{"formula": "orthorhombic SrCa4Mg", "sg": "Pmma, #51", "xc": "DFT (r2SCAN)", "net magnetic moment μ [Bohr magnetons per atom]": 0.0}
{"formula": "monoclinic Sc6BiAs2Se3", "sg": "C2/m, #12", "xc": "DFT (r2SCAN)", "modulus of rigidity [GPa]": 51.6, "modulus of elasticity [GPa]": 128, "Poisson ratio": 0.24, "volumetric mass density [g cm⁻³]": 5.55, "bulk modulus −V(∂P/∂V) [GPa]": 80.3, "universal anisotropy factor AU": 0.41}